Computed values

Calculations on rhombohedral AsP (space group R-3m) with r²SCAN+rVV10 yield a field gradient Vzz (As) of -11.3 ×10²¹ V/m², a field gradient's asymmetry (As) of 0.00, a quadrupole coupling size (As) of 85.2 MHz, a highest NQR line (As) of 42.6 MHz, a field gradient Vzz (P) of -2.81 ×10²¹ V/m² and a field gradient's asymmetry (P) of 0.00.